First-principles data

We ran r2SCAN meta-GGA on cubic Laves phase Ni₂Hf and found that its compression modulus is 194 GPa.
When Ti2W2VN5 (space group I4mm) is calculated with LAK, the calculated Eg is 0.00 eV.
When hexagonal cadmium sulfide (+6.75% [112̄0]/[0001] shear strain) is calculated with Stillinger-Weber (force field), the min. optical phonon freq. at Γ (imag. as negative) is 94.64 cm⁻¹.
When WTiO₅ (space group Pm) is calculated with r2SCAN meta-GGA, the density of states N(E) averaged over approximately EF ± 0.2 eV is 0.082 states/eV per atom.
We ran GW (G0W0 from PBE) on 2H-copper aluminum oxide (-3.6% (0001) biaxial strain) and found that its calculated Eg is 2.94 eV.
When Ru₃Pd₃GeSi₂ (space group P6̄) is calculated with MACE-MPA-0 (machine-learned potential), the elastic stiffness constant C44 is 107.2 GPa, the Poisson's ratio (Voigt–Reuss–Hill average) is 0.351, the polycrystalline P-wave velocity is 5.248 km/s, the S-wave velocity of the polycrystalline material is 2.517 km/s and the ΘD (elastic) is 347.5 K.
We ran DFT-LDA on defect chalcopyrite Al₂CdTe₄ (+3% equibiaxial strain in (001), other strain components zero) and found that its calculated Eg is 1.57 eV.
When Au₃Li (space group I4/mmm) (+2.25% equibiaxial strain in (001), other strain components zero) is calculated with DFT (PBE), the density of states N(E) averaged over approximately EF ± 0.2 eV is 0.270 states/eV per atom, the Fermi velocity averaged over the Fermi surface is 10.04 10⁵ m/s, the energy relative to the unstrained structure is 10.64 meV atom⁻¹ and the average of the two in-plane principal stresses (tension taken as positive) is 4.366 GPa.